Simulation summary

NiFe [P42/mmc], started as Pmmm | HSE06 (remark: doubtful: it includes the strain energy of another functional's geometry) | formation energy per atom -0.2 eV per atom
LaAuCu2 [Cmcm] | GGA-PBEsol | formation energy per atom -0.4 eV per atom
ZrTiVN3 [P3m1] | r²SCAN | formation energy per atom -1.7 eV per atom
Co3Ga2Ge2 [R-3m] | r²SCAN | formation energy per atom -0.1 eV per atom